{"formula": "amorphous In-Ga-Zn oxide (In:Ga:Zn = 10:1:1)", "case": "Zn atom (bonded to 4 O; to 5 O without the defect; 3.96 Å from the defect) at an O vacancy (charge 0; the missing O was bonded to 2 In and 1 Ga; nearest metals In at 1.7 Å, In at 1.8 Å, Ga at 2.2 Å, In at 3.6 Å and Zn at 3.8 Å)", "xc": "HSE06 on r2SCAN geometries", "remark": "such values missed their lab check; a learned potential made the glass; it may ionize in a larger cell", "⁶⁷Zn quadrupole coupling C_Q (eQV_zz/h) [MHz]": 31.5}
{"formula": "non-crystalline InGaZnO4", "case": "Zn atom (bonded to 6 O at 2.03 to 2.38 Å), no defects, quench #7", "xc": "HSE06 on r2SCAN geometries", "remark": "such values missed their lab check; a learned potential made the glass", "⁶⁷Zn quadrupole coupling C_Q (eQV_zz/h) [MHz]": 21.6}
{"formula": "amorphous Ga-Zn oxide (Ga:Zn = 1:1)", "case": "Zn atom (bonded to 4 O; 3.16 Å from the defect) at interstitial H (charge -1; as a hydroxyl; nearest metals Ga at 2.4 Å, Zn at 2.4 Å, Zn at 2.7 Å, Zn at 3.1 Å and Zn at 3.2 Å)", "xc": "HSE06 on r2SCAN geometries", "remark": "such values missed their lab check; a learned potential made the glass; metals trap two of the electrons, and in HSE06 such forms are almost never as stable as charge +1; includes a lasting rearrangement of the glass", "⁶⁷Zn quadrupole coupling C_Q (eQV_zz/h) [MHz]": 12.9}
{"formula": "amorphous oxide with a metal composition of In:Ga:Zn = 5:1:6", "case": "Zn atom (neighbours O at 1.94, 1.97, 2.07 and 2.42 Å; H at 1.64 Å; nearest metal Zn at 2.93 Å; 1.64 Å from the defect) at an O vacancy holding one H (charge +1; as H on metal; the missing O was bonded to 1 In and 3 Zn; nearest metals Zn at 1.8 Å, In at 2.1 Å, Zn at 2.4 Å, Zn at 2.4 Å and In at 3.6 Å)", "xc": "LAK on r2SCAN geometries", "remark": "such values missed their lab check; a learned potential made the glass", "⁶⁷Zn quadrupole coupling C_Q (eQV_zz/h) [MHz]": -18.0, "quadrupole asymmetry parameter η": 0.15}
{"formula": "amorphous In-Ga-Zn oxide (In:Ga:Zn = 1:2:1)", "case": "Zn atom (bonded to 5 O; 2.50 Å from the defect) at interstitial H (charge +1; as a hydroxyl; nearest metals Zn at 2.4 Å, Zn at 2.5 Å, Zn at 2.7 Å, Ga at 3.1 Å and Ga at 3.1 Å)", "xc": "DFT-r2SCAN", "remark": "such values missed their lab check; a learned potential made the glass", "⁶⁷Zn quadrupole coupling C_Q (eQV_zz/h) [MHz]": 14.1, "quadrupole asymmetry parameter η": 0.26}
{"formula": "amorphous In-Ga-Zn oxide (In:Ga:Zn = 2:1:2)", "case": "Zn atom (bonded to 4 O; 3.76 Å from the defect) at an O vacancy (charge 0; the missing O was bonded to 2 In and 2 Zn; nearest metals Zn at 1.6 Å, Zn at 1.7 Å, In at 1.9 Å, In at 2.6 Å and Ga at 3.4 Å)", "xc": "DFT-r2SCAN", "remark": "such values missed their lab check; a learned potential made the glass", "⁶⁷Zn quadrupole coupling C_Q (eQV_zz/h) [MHz]": 9.0, "quadrupole asymmetry parameter η": 0.70}
{"formula": "amorphous oxide with a metal composition of In:Ga:Zn = 1:3:2", "case": "Zn atom (bonded to 4 O at 1.91 to 2.03 Å), no defects, quench #7", "xc": "HSE06 on r2SCAN geometries", "remark": "such values missed their lab check; a learned potential made the glass", "⁶⁷Zn quadrupole coupling C_Q (eQV_zz/h) [MHz]": -16.2}
{"formula": "amorphous oxide with a metal composition of In:Ga:Zn = 2:1:1", "case": "Zn atom (bonded to 4 O at 1.87 to 2.10 Å), no defects, quench #5", "xc": "LAK on r2SCAN geometries", "remark": "such values missed their lab check; a learned potential made the glass", "⁶⁷Zn quadrupole coupling C_Q (eQV_zz/h) [MHz]": -21.8}
{"formula": "amorphous In-Zn oxide (In:Zn = 1:5)", "case": "Zn atom (bonded to 4 O at 1.89 to 2.01 Å), defect-free, quenched sample 2", "xc": "r2SCAN with semicore states", "remark": "such values missed their lab check; a learned potential made the glass", "⁶⁷Zn quadrupole coupling C_Q (eQV_zz/h) [MHz]": -22.8}
{"formula": "amorphous oxide with a metal composition of In:Ga:Zn = 1:3:6", "case": "Zn atom (bonded to 3 O at 1.87 to 1.96 Å), no defects, quench #2", "xc": "LAK on r2SCAN geometries", "remark": "such values missed their lab check; a learned potential made the glass", "⁶⁷Zn quadrupole coupling C_Q (eQV_zz/h) [MHz]": 50.7}
{"formula": "gallium zinc oxide (amorphous, 1 Ga per 2 Zn)", "case": "Zn atom (bonded to 5 O at 1.98 to 2.30 Å), no defects, quench #1", "xc": "DFT-r2SCAN", "remark": "such values missed their lab check; a learned potential made the glass; the sign means little, as η is near 1", "⁶⁷Zn quadrupole coupling C_Q (eQV_zz/h) [MHz]": -14.6, "quadrupole asymmetry parameter η": 0.92}
{"formula": "amorphous oxide with a metal composition of In:Ga:Zn = 1:1:4", "case": "Zn atom (bonded to 5 O; 3.96 Å from the defect) at an O vacancy holding one H (charge -1; as H on metal; the missing O was bonded to 1 In and 3 Zn; nearest metals Zn at 1.6 Å, Zn at 1.8 Å, In at 2.0 Å, Zn at 2.1 Å and Zn at 3.5 Å)", "xc": "LAK on r2SCAN geometries", "remark": "such values missed their lab check; a learned potential made the glass; it may ionize in a larger cell; metals trap two of the electrons, and in HSE06 such forms are almost never as stable as charge +1", "⁶⁷Zn quadrupole coupling C_Q (eQV_zz/h) [MHz]": 28.6}
{"formula": "amorphous oxide with a metal composition of In:Ga:Zn = 3:1:2", "case": "Zn atom (bonded to 3 O and 1 H; to 4 O without the defect; 1.92 Å from the defect) at an O vacancy holding two H (charge +2; as one H on metal and a hydroxyl; the missing O was bonded to 1 In, 1 Ga and 2 Zn; nearest metals Zn at 1.7 Å, Ga at 2.0 Å, Zn at 2.1 Å, In at 3.0 Å and Ga at 3.4 Å)", "xc": "DFT-r2SCAN", "remark": "such values missed their lab check; a learned potential made the glass; includes a lasting rearrangement of the glass", "⁶⁷Zn quadrupole coupling C_Q (eQV_zz/h) [MHz]": 26.5, "quadrupole asymmetry parameter η": 0.55}
{"formula": "amorphous oxide with a metal composition of In:Ga:Zn = 3:2:1", "case": "Zn atom (bonded to 5 O; 3.62 Å from the defect) at interstitial H (charge -1; as H on metal; nearest metals In at 1.9 Å, In at 2.0 Å, Ga at 2.8 Å, Ga at 3.0 Å and In at 3.5 Å)", "xc": "DFT-r2SCAN", "remark": "such values missed their lab check; a learned potential made the glass; the structure isn't a minimum in HSE06; usually not the lowest form at this charge", "⁶⁷Zn quadrupole coupling C_Q (eQV_zz/h) [MHz]": 24.5, "quadrupole asymmetry parameter η": 0.53}
{"formula": "amorphous oxide with a metal composition of In:Ga:Zn = 4:2:3", "case": "Zn atom (bonded to 5 O; to 4 O without the defect; 3.55 Å from the defect) at an O vacancy (charge +2; the missing O was bonded to 2 In, 1 Ga and 1 Zn; nearest metals Zn at 1.8 Å, Ga at 2.5 Å, In at 2.6 Å, In at 2.7 Å and Zn at 3.5 Å)", "xc": "HSE06 on r2SCAN geometries", "remark": "such values missed their lab check; a learned potential made the glass; the structure isn't a minimum in HSE06; the sign means little, as η is near 1", "⁶⁷Zn quadrupole coupling C_Q (eQV_zz/h) [MHz]": -18.6}
{"formula": "amorphous In-Zn oxide (In:Zn = 1:3)", "case": "Zn atom (bonded to 5 O at 2.01 to 2.15 Å) (the lower in coupling of 2 such), defect-free, quenched sample 2", "xc": "LAK on r2SCAN geometries", "remark": "such values missed their lab check; a learned potential made the glass", "⁶⁷Zn quadrupole coupling C_Q (eQV_zz/h) [MHz]": 21.3}